Simulation summary

| Formula | Case | Functional | Remark | Result |
|---|---|---|---|---|
| the reaction Ru(CH3)Cp(CO)2* → Ru(cyclo[CCHCHCHCH])(CH3)(CO)2* + H* on Ru(0001) | - | harmonic transition-state theory on optB88-vdW//rev-vdW-DF2 | the same calculation in rev-vdW-DF2 missed its lab check on barriers; a ligand is bound by another atom than usual; an adsorbate's ring lies on the surface, and has nearly left its metal; it probably has a faster way to split | log10 of the backward rate constant in s⁻¹ (300 °C, per site at unit coverages) -2.8 |
| SiH4* → SiH3* + H* on I-precovered, Si-terminated Mo3Si(110) (6.7 I/nm²) | 1.35 nm² cell | harmonic transition-state theory on RPBE//rev-vdW-DF2 | the layer rearranges into a higher form than its reference, and a lower one may exist | log10 of the backward rate constant in s⁻¹ (300 °C, per site at unit coverages) 9.4; log10 of the reaction probability per collision from the gas (300 °C, if the layer doesn't block it) -16.9 |
| CH3OH(ads) → CH3O(ads) + H(ads) on Mo(110) at a Cl precoverage of 8.9 nm⁻² | 1.12 nm² cell | harmonic transition-state theory on rev-vdW-DF2 | this method missed its lab check on clean surfaces' barriers; the layer rearranges into a higher form than its reference, and a lower one may exist | log10 of the backward rate constant in s⁻¹ (300 °C, per site at unit coverages) 1.1 |
| *CH3CH2I → *C2H5 + *I on Ir(111) predosed with iodine to 4.8 atoms nm⁻² | 1.03 nm² cell | harmonic transition-state theory on RPBE//rev-vdW-DF2 | further bonds break past the saddle | log10 of the backward rate constant in s⁻¹ (300 °C, per site at unit coverages) 6.8 |
| reaction H2* → 2 H* on Rh(111) precovered with 2.5 MeCp per nm² | 1.57 nm² cell | harmonic transition-state theory on RPBE//rev-vdW-DF2 | no saddle, as the path falls straight to the products | log10 of the backward rate constant in s⁻¹ (300 °C, per site at unit coverages) 6.5 |
| the reaction Ni(tmeda)(C2H5)Cl* + H* → Ni(tmeda)Cl* + C2H6* on Al-terminated NiAl(100) | tmeda: tetramethylethylenediamine | harmonic transition-state theory on r2SCAN+rVV10//rev-vdW-DF2 | the same calculation in rev-vdW-DF2 missed its lab check on barriers; an earlier saddle may be higher | log10 of the backward rate constant in s⁻¹ (300 °C, per site at unit coverages) -5.0 |
| Si3H8* → SiH3SiHSiH3* + H* on Ni/Si-terminated NiSi(111) with 1.9 acac per nm² | 1.54 nm² cell, acac: acetylacetonate | harmonic transition-state theory on RPBE//rev-vdW-DF2 | - | log10 of the backward rate constant in s⁻¹ (300 °C, per site at unit coverages) 3.3 |